{"formula": "Cd₆Se₅Te", "sg": "P31m, no. 157", "case": "(101̄0) facet, film 13.1 angstroms in thickness", "xc": "PET-OMAD-S (machine-learned potential)", "surface energy [J/m²]": 0.29}
{"formula": "Pd₂AgSb", "sg": "Fm3̄m, no. 225", "case": "(110) facet, film 4.6 angstroms in thickness", "xc": "DFT-r2SCAN", "surface energy [J/m²]": 0.78}
{"formula": "Ti4FeZn", "sg": "P4/mmm", "case": "(101) surface, 11.3 Å film", "xc": "MACE-MPA-0 (machine-learned potential)", "surface energy [J/m²]": 2.04}
{"formula": "Hf₂TiS₂Se₄", "sg": "P3̄m1, no. 164", "case": "neutral Ti-on-Hf antisite defect, 36-atom cell, chemical potentials of the pure elements", "xc": "DFT-r2SCAN", "remark": "doubtful: it includes the strain energy of another functional's geometry", "defect formation energy [eV]": 0.65}
{"formula": "WMo", "sg": "R3", "case": "neutral Mo vacancy (12-fold site), 32-atom cell", "xc": "DFT-HSE06", "density of states within about 0.4 eV of the Fermi level [states/eV per atom]": 0.443}
{"formula": "ordered In₀.₇₅Ga₀.₂₅Te₀.₅S₀.₅", "sg": "Pm, no. 6", "xc": "rev-vdW-DF2", "bulk modulus [GPa]": 25}
{"formula": "WMo₂S₃Te₃", "sg": "Cm, no. 8", "case": "sheet, 1L nanosheet", "xc": "r2SCAN+rVV10", "remark": "doubtful", "ionization potential [eV]": 6.03}
{"formula": "Al₃As₂Sb", "sg": "Pmn2₁, no. 31", "case": "(010) facet, film 12.4 angstroms in thickness", "xc": "r2SCAN+rVV10", "calculated band gap [eV]": 1.00}
{"formula": "beta-PbO", "sg": "Pbcm, no. 57", "case": "substitutional Na impurity at the Pb site, 1/16 substitution", "xc": "DFT-HSE06", "remark": "doubtful", "net spin moment of the cell [μB]": 1}
{"formula": "NaCl-type InP", "case": "substitutional As impurity at the P site, 1/27 substitution", "xc": "DFT-HSE06", "remark": "doubtful: it includes the strain energy of another functional's geometry", "substitution energy [eV]": -0.11}
{"formula": "Pd₁₂In₃Sn", "sg": "P4/mmm, no. 123", "case": "substitutional Zn impurity at the In site (site 1 of 2), 1/6 substitution", "xc": "SG4", "density of states within about 0.4 eV of the Fermi level [states/eV per atom]": 0.744}
{"formula": "GeSiCSn", "sg": "I212121", "xc": "N12", "calculated widest gap near the Fermi level [eV]": 0.397, "calculated gap between filled and empty levels [eV]": 0.397}